* BaHfInSi2 in Cmmm: vdW-DF-cx density of states within about 0.2 eV of the Fermi level 0.394 states/eV per atom
* MgCdSn2O6 in R3, ε_biax = -0.75% in the (10-10) plane: HSE06@PBE theoretical smallest direct gap 3.454 eV
* MgZn4O5 in C2/m, +2.25% uniaxial strain parallel to [001]: r2SCAN+D4 volume 9.7 Å³ per atom
* FePtNi6 in Pmm2, ε_biax = +2% in the (010) plane: GGA-PBEsol lattice constant a 4.160 Å, lattice constant b 4.954 Å, lattice constant c 4.434 Å, density 10.96 g/cm³, mean distance to the nearest neighbour 2.456 Å, shortest distance from Ni to its first shell of neighbours 2.431 Å